DFT results

- γ′-Fe4N (space group Pm-3m): r2SCAN plasma frequency 3.20 eV, rms Fermi velocity 3.03 ×10⁵ m/s, resistivity times mean free path 17.2 ×10⁻¹⁶ Ω m², spin polarisation of current 29 %
- HfZrCu$_4$Al$_2$ (space group P$\bar{6}$m2): r2SCAN absorption of a small sphere in water (400 to 700 nm) 13 μm²/μm³, absorption of a small sphere in water (700 to 1350 nm) 4.9 μm²/μm³
- FrSc(CO3)2 (space group C2/c): r2SCAN shifted to the HSE06 gap refractive index at 589 nm (at 29° from a) 1.65, refractive index at 589 nm (along b) 1.69, refractive index at 589 nm (at 54° from c) 1.76
- NiO$_2$ (nickel(IV) oxide) (space group P6$_3$mc): r2SCAN+U+rVV10 electrons per atom (filled shells, Ni 3d) 7.9, band centre from the valence band top (filled shells, Ni 3d) -3.57 eV, electrons per atom (filled shells, O 2p) 4.7, band centre from the valence band top (filled shells, O 2p) -3.00 eV